First-principles data

compound, space group, method, calculated TASK lowest direct band gap minus fundamental band gap [eV]
defect chalcopyrite zinc aluminum telluride, -, TASK, 0.08
Ag2In2Se3S, C2, TASK, 0.00
trigonal Rb3V5O14, "P31m, trigonal", TASK, 0.06
hexagonal InAlO3, "P63/mmc, hexagonal", TASK, 0.29
trigonal lithium strontium orthosilicate (Li2SrSiO4), "P3121, trigonal", TASK, 0.19
TiSn2O4, P42/mbc, TASK, 0.05
zinc-blende beryllium selenide, "F-43m, cubic", TASK, 2.28
trigonal La3Ga5ZrO14, "P321, trigonal", TASK, 0.07
tetragonal CsCuMgS2, "I-4m2, tetragonal", TASK, 0.03
tetragonal CaCdSn2As4, "I-4, tetragonal", TASK, 0.00
Al2SnO4, Ama2, TASK, 0.02
orthorhombic Li2CdGeS4, "Pmn21, orthorhombic", TASK, 0.00
rhombohedral tin(IV) selenide (SnSe2), "R-3m, rhombohedral", TASK, 0.25
hexagonal Cs2W3O9(TeO3), "P63, hexagonal", TASK, 0.00
SrY2O4, Pnma, TASK, 0.00
MgZn3S4, P-43m, TASK, 0.00
LiSr3Ti5Ta3O21, Cmc21, TASK, 0.00
layered α-lithium aluminum oxide, -, TASK, 0.12
α-BaZn2As2, Pnma, TASK, 0.00
AgAlSiTe4, I-4, TASK, 0.53
CuPN2, I-42d, TASK, 0.23
tetragonal Cu2AlBS4, "I-4, tetragonal", TASK, 0.00
monoclinic Ag2CdSnSe2S2, "C2, monoclinic", TASK, 0.00
γ-Ge3N4, Fd-3m, TASK, 0.03